DFT results

crystal	system	method	remark	W 4f7/2 core-level binding energy (CLBE, Fermi-level reference, aligned to one measured peak) [eV]	W 4f7/2 core-level shift with respect to the substrate line [eV]	W 4f7/2 CLS in the initial-state approximation, relative to the substrate peak [eV]	ΔBE_final(W 4f7/2) vs. substrate peak [eV]
adsorbate-free W(110)	surface W atom (bonded to 10 W, and to Ga of the adsorbate; level with the adsorbate-free surface's top heavy atom; one of 3 alike) beside the adsorbed product of the step GaMe3 → GaMe2* + Me*, θ = 0.88 nm⁻²	r2SCAN ΔSCF on r2SCAN+rVV10 geometries	its lab check passed, but had no case like this; the product may have lower forms	31.14	-0.25	-0.09	-0.16